{"formula": "In4AlP2Sb3", "sg": "C2", "case": "(100) surface, 19.5 Å film", "xc": "HSE", "CBM depth below vacuum [eV]": 3.14}
{"formula": "Bi1 Ir1 Th1(110) surface", "sg": "F-43m", "case": "slab thickness = 9.6 Å", "xc": "HISS", "CBM depth below vacuum [eV]": 3.26}
{"formula": "Br6 Cr1 Cs2 Li1(10-10) surface", "sg": "P-3m1", "case": "slab thickness = 12.9 Å", "xc": "r²SCAN", "CBM depth below vacuum [eV]": 3.65}
{"formula": "LaSe2", "sg": "P21/c", "case": "(001) surface, 4.2 Å film", "xc": "LDA", "CBM depth below vacuum [eV]": 4.00}
{"formula": "ordered In0.25Ga0.75P0.5As0.5(010) surface", "sg": "Cm", "case": "slab thickness = 4.0 Å", "xc": "HSE06@PBE", "CBM depth below vacuum [eV]": 3.38}
{"formula": "CsKS", "sg": "P4/nmm", "case": "(100) surface, 15.1 Å film", "xc": "MVS", "CBM depth below vacuum [eV]": 0.41}
{"formula": "Mg3 S5 Se1 Zn3(010) surface", "sg": "Cm", "case": "slab thickness = 11.8 Å", "xc": "r²SCAN", "CBM depth below vacuum [eV]": 3.10}
{"formula": "WMo2Se3Te3", "case": "sheet", "xc": "r²SCAN+rVV10", "remark": "doubtful", "CBM depth below vacuum [eV]": 3.64}
{"formula": "SnGe4C", "sg": "Cm", "case": "(010) surface, 3.8 Å film", "xc": "GGA-PBEsol", "CBM depth below vacuum [eV]": 4.07}
{"formula": "Ag1 Cl3 Mg1(10-10) surface", "sg": "P-31m", "case": "slab thickness = 22.7 Å", "xc": "N12", "CBM depth below vacuum [eV]": 3.92}
{"formula": "BeHgS2", "sg": "R3m", "case": "(11-20) surface, 3.7 Å film", "xc": "LDA", "CBM depth below vacuum [eV]": 3.97}
{"formula": "Sn2Ge3C", "sg": "P3m1", "case": "(11-20) surface, 7.9 Å film", "xc": "optB88-vdW", "CBM depth below vacuum [eV]": 4.30}